Calculated properties

DFT (r2SCAN) gives the Zn-doped (112̄1)[11̄00] symmetric tilt GB in hcp Ru (solute swapped for a Ru atom 0.7 Å from the plane of the boundary, one per 0.84 nm² of boundary area) (remark: this method missed its lab check) an energy change on moving the solute from a substitutional site in bulk Ru to the segregation site of -0.61 eV.